{"formula": "reduced-density amorphous InGaZnO4 (ρ = 5.24 g cm⁻³)", "case": "O atom (bonded to 1 In, 1 Ga and 2 Zn; 2.68 Å from the defect) at an O vacancy (charge +2; the missing O was bonded to 1 In, 2 Ga and 1 Zn; nearest metals Ga at 1.9 Å, Ga at 2.0 Å, Zn at 2.1 Å, In at 2.5 Å and Zn at 3.7 Å)", "xc": "r²SCAN", "remark": "such values missed their lab check; a learned potential made the glass; includes a lasting rearrangement of the glass", "¹⁷O NMR quadrupolar coupling parameter C_Q [MHz]": -2.37, "electric-field-gradient (EFG) asymmetry η": 0.89}